Computed values

Task: estimate the HSE06 result for O vacancy in the vicinity of the a-SiO2/a-HfO2 interface (5.5 Å into the a-SiO2 from interface 1) (remark: one site in one model; a metastable level; this method missed its lab check).
Answer: transition level above valence band of amorphous HfO2 (+2/+1) 2.02 eV and transition level above valence band of amorphous HfO2 (+1/0) 0.77 eV

Q: What does HSE06 at r2SCAN's lattice give for a nearest-neighbor H_i–V_S pair in zinc-blende ZnS (space group F-43m) (charge -1, C2v symmetry, local vibrational mode: the 3rd highest of 3, a bend or wag of H across its bonds to Zn and Zn) (remark: the cell may be too small)?
A: The harmonic wavenumber (64-site cell, one k-point) is 572 cm-1.

Q: What does harmonic transition-state theory on RPBE//rev-vdW-DF2 give for the reaction SiH4* → SiH3* + H* on Si-terminated tetragonal MoSi2(112) precovered with 2.4 (CH3)3CN per nm² (in-plane cell area 1.65 nm²) (remark: the reactant is unbound in this method, so this means little)?
A: The log10 of the forward rate constant in s⁻¹ (200 °C) is -3.9, the log10 of the forward rate constant in s⁻¹ (300 °C) is -1.3 and the log10 of the forward rate constant in s⁻¹ (400 °C) is 0.4.

Q: What does HSE06 (partly with r2SCAN force constants) + T-matrix give for Sb_B in zinc-blende BP (charge state q = 0) (remark: not checked against measurements; rough, as its electronic state depends on the k-points)?
A: The lowest resonant phonon-scattering frequency (sharp or broad, from the scattering phase shifts) is 2.3 THz.

Task: estimate the r2SCAN with a full core hole result for an O atom (neighbours Zn at 1.91 Å (which has 4 O), In at 2.04 Å (5 O), In at 2.11 Å (5 O)) in amorphous indium gallium zinc oxide with an atomic ratio of In:Ga:Zn = 3:1:2 (pristine, quenched model 5, 1 eV broadening, energies calibrated against the measured ZnO peak) (remark: such values missed their lab check; a learned potential made the glass).
Answer: onset of the O K-edge absorption (where the cross-section reaches 0.25 Mb) 531.45 eV, centroid of the O K-edge absorption (over 528 to 548 eV) 538.55 eV, peak energy of the O K-edge absorption (1st of 3 peaks) 533.0 eV, peak energy of the O K-edge absorption (2nd of 3 peaks) 537.5 eV and peak energy of the O K-edge absorption (3rd of 3 peaks) 543.1 eV

Task: estimate the HSE06 result for Re_Si in 4H-SiC (ground-state configuration in each charge state) (remark: not checked against measurements).
Answer: lowest principal value of the elastic dipole (positive if it expands the crystal) (charge +1, Fermi level at the valence band top) 3.8 eV, middle principal value of the elastic dipole (positive if it expands the crystal) (charge +1, Fermi level at the valence band top) 11.1 eV and highest principal value of the elastic dipole (positive if it expands the crystal) (charge +1, Fermi level at the valence band top) 11.1 eV

Task: estimate the HSE06 result for W on In's site next to a vacancy of In in InGaZnO4 (space group P2/m) (Ga and Zn ordered in rows, charge -1, spin 1/2, on the In site with 6 O at a mean 2.19 Å and the In site with 6 O at a mean 2.19 Å, about C1 symmetry, nucleus: O with 1 W at 1.92 Å, 1 Ga at 1.96 Å and 1 In at 2.23 Å, 1.92 Å from the atom with the most spin) (remark: sensitive to the k-mesh).
Answer: isotropic ¹⁷O hyperfine coupling a 2.19 MHz, axial ¹⁷O hyperfine coupling b (A∥ = a + 2b) -6.82 MHz, quadrupole coupling eQVzz/h of ¹⁷O 2.88 MHz, field-gradient asymmetry η 0.75, net spin on the atom (in its Voronoi cell) 0.051 electrons and net p spin on the atom (in its PAW sphere) 0.011 electrons

Task: estimate the r2SCAN+rVV10 result for the reaction N-Si(SiCl3)Cl2* + NH2 → N-Si(SiCl3)Cl(NH2)* + Cl (ligand's substitution by a radical; following N-H* + Si2Cl6 → N-Si(SiCl3)Cl2* + HCl; the grafted Si is bonded to one NH of the surface; SiCl3 = trichlorosilyl) on β-phase Si3N4(0001) at coverages of 6.0 NH2 nm⁻² and 6.0 NH nm⁻² (in-plane supercell area of 1.50 nm²) (remark: not checked against measurements).
Answer: reaction energy (from the separated reactants to the separated products) 0.09 eV